Calculated properties

When a-In-Ga-O (In:Ga = 3:1) containing an O_i defect (local structure when q = 0: peroxide unit, one O bound to Ga/In/In at 2.07/2.25/2.61 Å, the other to In/In at 2.05/2.19 Å) is calculated with HSE06 (remark: a learned potential made the glass; not checked against measurements, and a related check on crystals missed; a single hole may be bound too weakly; one site in one model), the effective Hubbard correlation energy U of the defect is -0.34 eV. When Mg on C's site in C (space group Fd-3m) is calculated with r2SCAN, the Mg–C nearest-neighbour bond length for charge 0 is 1.82 Å, the magnitude of the Mg displacement from its lattice site for defect charge 0 is 0.02 Å, the Mg–C nearest-neighbour bond length for charge -1 is 1.82 Å, the magnitude of the Mg displacement from its lattice site for defect charge -1 is 0.02 Å, the Mg–C nearest-neighbour bond length for charge -2 is 1.81 Å and the magnitude of the Mg displacement from its lattice site for defect charge -2 is 0.01 Å.